compound	space group	case	theory	remark	result
La2PdCuGe2	P-6m2	+2.4% uniaxial strain along [1-100]	r2SCAN+SOC	-	DOS within ~0.2 eV of EF 0.555 states/eV per atom; strain-induced change in total energy 4.461 meV/atom; uniaxial stress (+ tensile, − compressive) 2.538 GPa
orthorhombic SnTaGe2	Pmc21	-	AM05	-	DOS within ~0.2 eV of EF 0.527 states/eV per atom
rhombohedral InCu3O2	R-3m	at 10 gigapascals	HSE06	-	DOS within ~0.2 eV of EF 0.082 states/eV per atom
tetragonal WCu5Al4	P4/mmm	-	r2SCAN	-	DOS within ~0.2 eV of EF 0.223 states/eV per atom
rhombohedral B2NAs	R3m	same cell size and shape as B2NP	LDA	-	DOS within ~0.2 eV of EF 0.067 states/eV per atom
hexagonal titanium arsenide (TiAs)	P63/mmc	+4.5% strain applied along the [11-20] axis	r2SCAN	-	DOS within ~0.2 eV of EF 0.492 states/eV per atom; strain-induced change in total energy 16.28 meV/atom; uniaxial stress (+ tensile, − compressive) 6.636 GPa
tetragonal TiAu2Zn	P4/mmm	same cell size and shape as ScAu2Zn	HSE06	-	DOS within ~0.2 eV of EF 0.449 states/eV per atom; spin polarisation of the electronic states near the Fermi level 16.92 %; largest on-site spin moment 1.029 μB
Mo2Co3Pt	P-6m2	-	r2SCAN-L	-	DOS within ~0.2 eV of EF 0.912 states/eV per atom; spin polarisation of the electronic states near the Fermi level -15.73 %; largest on-site spin moment 1.502 μB
tetragonal Zr3PdZn2	P4/mmm	-	HISS	-	DOS within ~0.2 eV of EF 0.701 states/eV per atom
tetragonal CaZrPd2	P4/mmm	-	PBEsol	doubtful	DOS within ~0.2 eV of EF 0.639 states/eV per atom; average Fermi velocity 4.371 10⁵ m/s
hexagonal molybdenum mononitride (MoN)	P63/mmc	+1.5% uniaxial deformation along [0001], cell otherwise fixed	HSE06	-	DOS within ~0.2 eV of EF 0.279 states/eV per atom; strain-induced change in total energy 5.563 meV/atom; uniaxial stress (+ tensile, − compressive) 11.82 GPa
trigonal cerium oxyselenide (Ce2O2Se)	P-3m1	-	PBEsol	-	DOS within ~0.2 eV of EF 2.239 states/eV per atom; spin polarisation of the electronic states near the Fermi level 90.04 %; largest on-site spin moment 0.768 μB
orthorhombic V2Al	Cmcm	at 6 gigapascals	r2SCAN	-	DOS within ~0.2 eV of EF 0.796 states/eV per atom
cubic MnAlTe	F-43m	-	r2SCAN	not the ground state	DOS within ~0.2 eV of EF 0.597 states/eV per atom; average Fermi velocity 3.691 10⁵ m/s; spin polarisation of the electronic states near the Fermi level -84.72 %; largest on-site spin moment 4.267 μB
cubic Hf3Au	Pm-3n	-	rSCAN	-	DOS within ~0.2 eV of EF 0.851 states/eV per atom
hexagonal Cd4Pt2InAl	P-6m2	-	HSE06	-	DOS within ~0.2 eV of EF 0.196 states/eV per atom
NiIn2	Fm-3m	on the lattice of PdIn2	r2SCAN	-	DOS within ~0.2 eV of EF 0.480 states/eV per atom; average Fermi velocity 9.238 10⁵ m/s; largest on-site spin moment 0.000 μB
tetragonal Nb4N5	I4/m	biaxially strained by -0.8% in the (001) plane	r2SCAN	-	DOS within ~0.2 eV of EF 0.191 states/eV per atom; strain-induced change in total energy 2.763 meV/atom; ⟨σ∥⟩ (tension positive) -5.092 GPa
TiAl4	I4/m	-	LDA	-	DOS within ~0.2 eV of EF 0.632 states/eV per atom
monoclinic Cu3Sn4	C2/m	-	HSE06	-	DOS within ~0.2 eV of EF 0.334 states/eV per atom; isotropic shear modulus μ (Hill approximation) 28.38 GPa; VRH-averaged elastic modulus E 75.38 GPa; Poisson's ratio from the Hill-averaged bulk and shear moduli 0.328; polycrystalline P-wave velocity 3.783 km/s; shear sound speed (polycrystalline) 1.913 km/s
hexagonal TaV2C	P63/mmc	-	WC	-	DOS within ~0.2 eV of EF 1.033 states/eV per atom
cubic MgWF6	Fm-3m	-	LDA	doubtful: the average over energy may be far from the value at the Fermi level itself, and can even change the other way	DOS within ~0.2 eV of EF 1.732 states/eV per atom
A15 Ti3Pt	-	at 4.5 gigapascals	PBEsol	-	DOS within ~0.2 eV of EF 1.181 states/eV per atom
rhombohedral La2Ge2Se	R-3m	at 2 gigapascals	PBEsol	-	DOS within ~0.2 eV of EF 0.354 states/eV per atom